According to PW91, MgFe3Se4 (P-4m2) (spins alternating (110) planes) has a N(E) within ~0.4 eV of E_F of 0.613 states/eV per atom and a largest atomic spin magnetic moment of 2.783 μB.
According to GGA-PBEsol, MoN2Ti (P-6) (+1.6% equibiaxial strain in (0001), other strain components zero) has a N(E) within ~0.4 eV of E_F of 0.306 states/eV per atom, a ΔE vs. the undeformed cell of 11.05 meV/atom and a mean biaxial stress (tension positive) of 10.71 GPa.
At the r²SCAN level, ordered W0.5Mo0.5Si2 (Cmme) shows a N(E) within ~0.4 eV of E_F of 0.089 states/eV per atom.
According to GGA-PBEsol, Mn2OS (R-3m) (treated as non-magnetic) has a N(E) within ~0.4 eV of E_F of 1.177 states/eV per atom and a ΔE vs. FM start of 548.6 meV per Mn atom.
At the GGA-PBEsol level, C2NbSi (P3m1) shows a N(E) within ~0.4 eV of E_F of 0.221 states/eV per atom.
At the r²SCAN level, NbO2 (Pa-3) (fixed RuO2 cell) shows a N(E) within ~0.4 eV of E_F of 0.606 states/eV per atom.
At the GGA-PBE level, DyLaRu6C4 (P6/mmm) (+2.4% biaxial strain in the (11-20) plane) shows a N(E) within ~0.4 eV of E_F of 0.715 states/eV per atom, a spin polarisation near the Fermi level of -37.71 %, a largest atomic spin magnetic moment of 4.692 μB and a mean biaxial stress (tension positive) of 10.58 GPa.
According to r2SCAN+rVV10, Bi7AsS4 (P3m1) has a N(E) within ~0.4 eV of E_F of 0.324 states/eV per atom.
According to vdW-DF-cx, Pt4S10Ta (C2/m) (-3% equibiaxial strain in (100), other strain components zero) (remark: doubtful) has a N(E) within ~0.4 eV of E_F of 0.263 states/eV per atom.
According to GGA-PBEsol, Al2C4Mo3Ti3 (P3m1) (external pressure of 7.5 GPa) has a N(E) within ~0.4 eV of E_F of 0.397 states/eV per atom.
According to r²SCAN, Fe (I-43m) has a N(E) within ~0.4 eV of E_F of 0.577 states/eV per atom, a spin polarisation near the Fermi level of -52.99 % and a largest atomic spin magnetic moment of 3.118 μB. When Fe (γ, Fm-3m) is measured, the ordered moment is 0.7 μB (for Fe, neutron diffraction).
At the PBE+D3(BJ) level, ordered ZrS0.75SeTe0.25 (Cm) shows a N(E) within ~0.4 eV of E_F of 0.375 states/eV per atom.
At the GGA-PBE level, InVSe4 (P21/c) (no spin) shows a N(E) within ~0.4 eV of E_F of 0.685 states/eV per atom.
At the r²SCAN level, ordered WGe0.5Si1.5 (P2/m) (+1.12% [001]/[010] shear strain) shows a N(E) within ~0.4 eV of E_F of 0.124 states/eV per atom, a ΔE vs. the undeformed cell of 0.933 meV/atom and a shearing stress (τ) of 1.905 GPa.
According to LDA, Al6CuPt2Ti3 (Imm2) (ε_biax = +3% in the (010) plane) has a N(E) within ~0.4 eV of E_F of 0.546 states/eV per atom, a ΔE vs. the undeformed cell of 17.95 meV/atom and a mean biaxial stress (tension positive) of 6.270 GPa.
According to GGA-PBEsol, TiTa4NbC6 (P3m1) (+1.6% uniaxial strain along [0001]) has a N(E) within ~0.4 eV of E_F of 0.317 states/eV per atom, a ΔE vs. the undeformed cell of 4.011 meV/atom and a tension-positive uniaxial stress of 7.300 GPa.
According to vdW-DF, HfN6Ti2W3 (P3m1) (ε_biax = -1% in the (0001) plane) has a N(E) within ~0.4 eV of E_F of 0.369 states/eV per atom.
According to r²SCAN, Al2NCl (P3m1) (on the lattice of Ga2NCl) (remark: doubtful) has a N(E) within ~0.4 eV of E_F of 0.095 states/eV per atom.
At the GGA-PBEsol level, Hf2Ni3Si4 (Cmce) (+2% biaxial strain in the (001) plane) shows a N(E) within ~0.4 eV of E_F of 0.410 states/eV per atom, a ΔE vs. the undeformed cell of 10.98 meV/atom and a mean biaxial stress (tension positive) of 6.420 GPa.
At the GGA-PBEsol level, Hf3N6Nb2W (Cmmm) (external pressure of 20 GPa) shows a N(E) within ~0.4 eV of E_F of 0.401 states/eV per atom.
At the GGA-PBE level, CsS6W2 (Fd-3m) shows a N(E) within ~0.4 eV of E_F of 0.480 states/eV per atom.
According to r2SCAN+rVV10, ordered MoTiS3.5Se0.5 (P3m1) has a N(E) within ~0.4 eV of E_F of 0.191 states/eV per atom.
According to GGA-PBEsol, Al6Cu3IrRu4 (Amm2) (ε_biax = +0.5% in the (001) plane) has a N(E) within ~0.4 eV of E_F of 0.505 states/eV per atom, a ΔE vs. the undeformed cell of 0.749 meV/atom and a mean biaxial stress (tension positive) of 1.828 GPa.
At the r²SCAN level, Mo2ReS8W (Pmm2) (+2.4% [010] uniaxial strain) shows a N(E) within ~0.4 eV of E_F of 0.223 states/eV per atom.